Computed values

According to MACE-MPA-0 (machine-learned potential), KLaSn₂O₆ (I4̄2m) (remark: without LO-TO splitting) has an ω_max(Γ) of 697 1/cm. At the r2SCAN level, Ca₃Hf₃Sn₂C₂ (P4̄m2) shows a volume of 20.7 A^3/atom. At the WC level, TaAs (Fm3̄m) shows a theoretical band gap Eg of 0.00 eV. At the PET-OMat-S (machine-learned potential) level, V₂PBr (Amm2) (at 5 GPa) shows a volume of 15.4 A^3/atom.